DFT results

r2SCAN+rVV10 predicts that the reaction Ti(NMe2)4 → C8H23N4Ti* + H* (by C-H scission; Ti(NMe2)4 = tetrakis(dimethylamido)titanium) on clean tungsten (110) surface (1.13 nm² cell) has a qB(reacting W, TS) from Bader charge analysis of 0.18 e, a qB(reacting C, TS) from Bader charge analysis of 0.16 e and a qB(reacting H, TS) from Bader charge analysis of -0.15 e.